CuMn2Pd5 (space group I4/mmm) | DFT (r2SCAN) | enthalpy of formation: -0.4 eV per atom
MnNi2Pt (space group I-4m2) | DFT (r2SCAN) | enthalpy of formation: -0.3 eV per atom
Pd2Zn7Zr3 (space group R-3m) | DFT (r2SCAN) | enthalpy of formation: -0.4 eV per atom
Cu2Mg3(AsO4)3 (space group C2/c) | DFT (r2SCAN) | enthalpy of formation: -1.8 eV per atom
TmMoO4F (space group P21/c) | DFT (r2SCAN) | enthalpy of formation: -3.1 eV per atom
CrIrO6Zn (space group P42nm) | DFT (r2SCAN) | enthalpy of formation: -1.4 eV per atom
C6H2O2N2Cl2 (space group P-1) | r²SCAN+rVV10 | enthalpy of formation: 0.0 eV per atom
Ga3Mg2Ru (space group R-3m) | DFT (r2SCAN) | enthalpy of formation: -0.3 eV per atom
YCdZn (space group P-62m) | DFT (r2SCAN) | enthalpy of formation: -0.4 eV per atom
Br6K2Np (space group P-31m) | r²SCAN+rVV10 | enthalpy of formation: -1.8 eV per atom
Ga3ThZn4 (space group P4/mmm) | DFT (r2SCAN) | enthalpy of formation: -0.3 eV per atom
Cl3FK2Pt (space group Amm2) | r²SCAN+rVV10 | enthalpy of formation: -1.8 eV per atom
Br7Ce2K (space group Cmmm) | r²SCAN+U | enthalpy of formation: -2.1 eV per atom
Ba4AgIn3 (space group P4/mmm) | DFT (r2SCAN) | enthalpy of formation: -0.4 eV per atom
PtRh4Ta5 (space group P4/mmm) | DFT (r2SCAN) | enthalpy of formation: -0.5 eV per atom
ordered ZnIn0.5Al0.5 (space group R-3m) | DFT (r2SCAN) | enthalpy of formation: 0.1 eV per atom